{"compound": "hydroxyl-terminated wurtzite ZnO(0001) with bridging OH at a surface density of 5.6 nm⁻²", "system": "surface O atom (bonded to Zn, and to Hf of the adsorbate; 0.6 Å above the adsorbate-free surface's top heavy atom) beside the adsorbed product of the step O-H* + Hf(NMe2)4 → O-Hf(NMe2)3* + HNMe2, areal coverage of 0.92 per square nanometer", "method": "r2SCAN+rVV10", "remark": "the slab has an unscreened polarization field; the product may have lower forms", "bonded O–Zn distance [Å]": 1.93, "O–Hf bond length to the adsorbate [Å]": 1.90}